Calculated properties

1. Cu3Co3Te2O12 [I2_13, cubic]: r2SCAN+U (remark: the magnetic order is undecided) magnetic moment per atom 0.3 μB/atom
2. Sc2CoGe2(20-1) surface [C2/m, monoclinic]: DFT-r2SCAN surface energy 1.1 J m-2
3. Ag4Zn7In4SnTe16 [P1, triclinic], no spin: HSEsol calculated electronic band gap 0.8 eV
4. Th5Pb3 [P63/mcm], (10-12) surface: RPBE adsorption energy of intact NH3 (RPBE) -0.69 eV